First-principles data

Q: What does HSE06-D3(BJ)//r2SCAN+rVV10 give for the reaction Al* + 3 F* + Si(CH3)3(OCH3)(g) → Al vacancy + AlF2(OCH3)(g) + SiF(CH3)3(g) at a top Al atom (originally bonded to 3 F and 3 O) on fluorinated α-Al2O3(0001), with 10.2 F per nm² (in a rebuilt form of the surface, 1.37 nm² cell) (remark: r2SCAN+rVV10 missed its lab check on which materials etch; the surface has many rebuilt forms, and lower ones may exist)?
A: The overall reaction energy per atom removed is 4.51 eV.